Calculated properties

Cd5(BO3)3Cl (Cm)
functional: r²SCAN
dE_g/dP: 49.6 meV/GPa
calculated band gap volume deformation potential: -5.30 eV
calculated logarithmic volume derivative of the minimum direct bandgap: -4.03 eV
modulus of hydrostatic compression: 107 GPa

MgPd4Ga3 (R-3m)
functional: r²SCAN
width of the hyperbolic region: 0.00 eV
absorptive part ε_2 of the interband dielectric function averaged from 800 to 2500 nm: 24